trigonal ordered TiPtS0.5Se3.5 (P3m1) by HSE12 → electronic DOS in a window of about ±0.4 eV centered on the Fermi energy 0.101 states/eV per atom
trigonal Ni7PdSe8 (P-3m1) by PBEsol → electronic DOS in a window of about ±0.4 eV centered on the Fermi energy 0.677 states/eV per atom, alloy formation enthalpy from the P63/mmc parent compounds PdSe and NiSe 13.26 meV/atom
rhombohedral Sc4PdAu2Ga (R-3m), neutral antisite Sc on the Pd sublattice, cell size N_atoms = 32 by MS0 → electronic DOS in a window of about ±0.4 eV centered on the Fermi energy 0.733 states/eV per atom
tetragonal Fe2CoPt2Ni3 (P4mm), neutral Fe monovacancy (next to 8 Ni and 4 Pt), cell size N_atoms = 32 by r²SCAN+rVV10 → electronic DOS in a window of about ±0.4 eV centered on the Fermi energy 0.665 states/eV per atom, degree of spin polarisation around E_F -51.03 %, net μ_spin per cell 41.13 μB, maximum site-projected spin moment 3.301 μB
AgCu4 (I4/mmm) by PBEsol → electronic DOS in a window of about ±0.4 eV centered on the Fermi energy 0.281 states/eV per atom
hexagonal Nb4NiInC2 (P-6m2), Co at the Ni position, site fraction 1/4 by r²SCAN → electronic DOS in a window of about ±0.4 eV centered on the Fermi energy 0.488 states/eV per atom
hexagonal Hf5ZnSb3 (P6_3/mcm), neutral Hf monovacancy (7-fold site), cell size N_atoms = 36 by r²SCAN → electronic DOS in a window of about ±0.4 eV centered on the Fermi energy 0.464 states/eV per atom
tetragonal Ba2La4Sb3O2 (I4/mmm), neutral O self-interstitial, cell size N_atoms = 33 by r²SCAN → electronic DOS in a window of about ±0.4 eV centered on the Fermi energy 0.339 states/eV per atom
tetragonal LaPd9In2 (P4/mmm), neutral antisite La on the In sublattice, cell size N_atoms = 24 by PBEsol → electronic DOS in a window of about ±0.4 eV centered on the Fermi energy 0.532 states/eV per atom
NaPt3O4 (Pm-3n), P substituting for O, 1 in 16 by r²SCAN → electronic DOS in a window of about ±0.4 eV centered on the Fermi energy 0.240 states/eV per atom
trigonal Zr2Ge (P31m), neutral Zr monovacancy (11-fold site), cell size N_atoms = 27 by r²SCAN → electronic DOS in a window of about ±0.4 eV centered on the Fermi energy 0.730 states/eV per atom
monoclinic Mn2Fe4PdNi5 (P2/m), neutral antisite Mn on the Ni sublattice (next to 4 Fe, 4 Mn, 2 Ni and 2 Pd), cell size N_atoms = 24 by HSE06 → electronic DOS in a window of about ±0.4 eV centered on the Fermi energy 0.355 states/eV per atom, degree of spin polarisation around E_F -37.24 %, net μ_spin per cell 49.66 μB, maximum site-projected spin moment 3.915 μB
hexagonal NbAu2 (P6/mmm) by r²SCAN+SOC → electronic DOS in a window of about ±0.4 eV centered on the Fermi energy 0.331 states/eV per atom
cubic Mn2CoGe (F-43m) by r²SCAN (remark: doubtful: the run may have ended in a false, metastable or unconverged electronic or spin state) → electronic DOS in a window of about ±0.4 eV centered on the Fermi energy 0.603 states/eV per atom, degree of spin polarisation around E_F -38.65 %
cubic Ge7C (P-43m) by r²SCAN → electronic DOS in a window of about ±0.4 eV centered on the Fermi energy 0.088 states/eV per atom, G_H 59.43 GPa, aggregate Young's modulus Y (VRH) 144.6 GPa, mixing enthalpy (reference states: C and Ge, both in space group Fd-3m) 304.8 meV/atom, Poisson's ratio from the Hill-averaged bulk and shear moduli 0.216, Vickers hardness predicted by an empirical model 8.974 GPa
monoclinic CuMnSeTe (Cm), neutral antisite Cu on the Mn sublattice, cell size N_atoms = 32 by SOGGA → electronic DOS in a window of about ±0.4 eV centered on the Fermi energy 0.557 states/eV per atom, degree of spin polarisation around E_F 7.28 %, net μ_spin per cell 3.928 μB, maximum site-projected spin moment 3.899 μB